{"formula": "cubic ordered Zr₀.₇₅Ti₀.₂₅Se₂", "sg": "P-43m, cubic", "xc": "MACE-MPA-0 (machine-learned potential)", "single-crystal elastic constant C11 [GPa]": 122.2, "single-crystal elastic constant C12 [GPa]": 56.32, "single-crystal elastic constant C44 [GPa]": -49.69}
{"formula": "monoclinic hafnium platinum sulfide HfPtS₄", "sg": "P2/m, monoclinic", "xc": "PBE+D3(BJ)", "shortest S–neighbor distance in the first coordination shell [Å]": 2.419, "maximum first-shell bond length around sulfur [Å]": 2.542}